Computed values

Mg2Zn3Ga4 [Fmmm] was studied in r2SCAN meta-GGA, where its real dielectric function ε1(633 nm) equals -42 and its imaginary relative permittivity (2nk) at 633 nm equals 26.
Ca5Ni4 [C2/m] was studied in r2SCAN meta-GGA, where its mean Bader basin volume V_Bader of Ca equals 16.2 Å3 and its mean Bader basin volume V_Bader of Ni equals 31.3 Å3.
Within r2SCAN+U, Li3Co3CrO8 [C2/m] is found to have a density of states effective mass for electrons of 9.4 m0, an effective conduction band density of states (300 K) of 7.3e+20 per cm³, a separation between the lowest conduction band and the next one of the same spin of 1.78 eV, an effective hole mass of 4.8 m0, a m*_DOS,h of 9.7 m0 and a Nv at 300 K of 7.6e+20 per cm³.
PrRhSi2 [Cmcm] was studied in r2SCAN meta-GGA, where its mean Bader basin volume V_Bader of Pr equals 19.9 Å3, its mean Bader basin volume V_Bader of Rh equals 20.8 Å3 and its mean Bader basin volume V_Bader of Si equals 17.4 Å3.
C11H14N2O4S [P2_1] was studied in HSE06 hybrid DFT, where its theoretical band gap equals 4.06 eV.
Within HSE06 hybrid DFT, YSbSe3 [R-3] is found to have a theoretical minimum vertical gap between the valence and conduction bands of 1.79 eV, a theoretical fundamental gap including spin–orbit effects of 1.49 eV and a theoretical lowest direct bandgap including spin-orbit interaction of 1.66 eV.
Zn4P6N12Te [I-43m] was studied in r2SCAN meta-GGA, where its r2SCAN band gap before spin-orbit correction equals 5.00 eV.
Within r2SCAN meta-GGA, Y3Au4Si2 [C2/m] is found to have a formation energy of -0.89 eV per atom.
Within r2SCAN+U, Mn7Sn(PO4)12 [P1] is found to have an average Bader charge of Mn of 2.17 e, an average Bader charge of Sn of 2.77 e, an average Bader charge of P of 3.90 e and an average Bader charge of O of -1.35 e.
Within r2SCAN meta-GGA, Li6MgSn2 [Pnnm] is found to have a Li–Li nearest-neighbor distance of 2.66 Å, a shortest Li–Mg distance of 2.74 Å and a shortest Li–Sn distance of 2.79 Å.
Within r2SCAN+rVV10, C16H9BCl4F2N2O [P-1] is found to have a mean Bader basin volume V_Bader of C of 9.6 Å3, a mean Bader basin volume V_Bader of H of 6.3 Å3, a mean Bader basin volume V_Bader of B of 1.2 Å3, a mean Bader basin volume V_Bader of O of 15.4 Å3, a mean Bader basin volume V_Bader of N of 11.9 Å3 and a mean Bader basin volume V_Bader of Cl of 29.4 Å3.
Within r2SCAN meta-GGA, Ti4TaGe3 [I4/mcm] is found to have a theoretical fundamental gap including spin–orbit effects of 0.00 eV.
Ca5Ge2As6 [Pbam] was studied in r2SCAN meta-GGA, where its Vzz(Ge) equals -4.44 ×10²¹ V/m², its (Vxx − Vyy)/Vzz at the Ge site equals 0.13, its modulus of the germanium nuclear quadrupole coupling e²Qq/h equals 21.1 MHz and its position of the highest-frequency peak in the germanium NQR spectrum equals 3.50 MHz.
Sc2FeAl3 [P6_3/mmc] was studied in r2SCAN meta-GGA, where its Vzz(Sc) equals 1.50 ×10²¹ V/m², its (Vxx − Vyy)/Vzz at the Sc site equals 0.03, its modulus of the scandium nuclear quadrupole coupling e²Qq/h equals 8.00 MHz, its position of the highest-frequency peak in the scandium NQR spectrum equals 1.71 MHz, its Vzz(Fe) equals -2.56 ×10²¹ V/m² and its (Vxx − Vyy)/Vzz at the Fe site equals 0.33.
Within r2SCAN with spin–orbit coupling, BaMgHgF6 [Imma] is found to have a spin splitting of the valence band of 0.00 meV, a linear-in-k valence-band spin-splitting parameter of 0.00 eV Å, a conduction-band spin splitting Δc of 0.00 meV and a conduction-band spin-splitting coefficient α of 0.00 eV Å.
Within HSE06 hybrid DFT, C13H8BrNO3S [P-1] is found to have a theoretical band gap of 2.59 eV.
TaCuSi [Pnma] was studied in r2SCAN meta-GGA, where its tantalum 5d occupation number per atom equals 4.3, its occupied Ta 5d band center relative to the Fermi level equals -2.99 eV, its copper 3d occupation number per atom equals 9.6, its occupied Cu 3d band center relative to the Fermi level equals -4.46 eV, its silicon 3p occupation number per atom equals 3.2 and its occupied Si 3p band center relative to the Fermi level equals -4.55 eV.
Within r2SCAN meta-GGA, Tl4Pa3NpO12 [Im-3m] is found to have a largest local spin moment inside an integration sphere of 1.83 μ_B.
TiCrGaC [P-6m2] was studied in r2SCAN meta-GGA, where its Ti atomic magnetic moment μ(Ti) equals -0.13 μ_B, its Cr atomic magnetic moment μ(Cr) equals 1.76 μ_B and its C atomic magnetic moment μ(C) equals -0.10 μ_B.
CsGaF4 [P4/mmm] was studied in r2SCAN shifted to the HSE06 gap, where its threshold energy for direct absorption of 1 per micrometer equals 8.26 eV, its theoretical onset energy in excess of the band gap Eg equals 0.42 eV, its threshold energy for direct absorption of 10 per micrometer equals 8.89 eV, its α_direct at λ = 589 nm equals 0.00 per μm and its η_max of an ideal 0.5 μm thick solar cell (direct transitions only) equals 0.0 %.
Within r2SCAN meta-GGA, FeNi12In3 [P4/mmm] is found to have an average volume per atom of 12.2 A^3/atom.
Within r2SCAN meta-GGA, HfPd6Zn5 [Cmmm] is found to have an interband ε2 averaged over 800–2500 nm of 29.
MoIr3 [Pmmn] was studied in r2SCAN meta-GGA, where its interband ε2 at 0.5 eV equals 66, its interband ε2 at 0.75 eV equals 49, its interband ε2 at 1 eV equals 42, its interband ε2 at 1.25 eV equals 56, its interband ε2 at 1.5 eV equals 50 and its interband ε2 at 2 eV equals 42.
Within r2SCAN meta-GGA, tin-119 Mössbauer spectra of Zr2Ni2SnSb [I-42d] is found to have a Sn isomer shift δ (vs. CaSnO3 or SnO2) of 1.50 mm/s, a Mössbauer quadrupole splitting of tin of 0.07 mm/s, a Vzz(Sn) of -0.89 ×10²¹ V/m² and a (Vxx − Vyy)/Vzz at the Sn site of 0.00.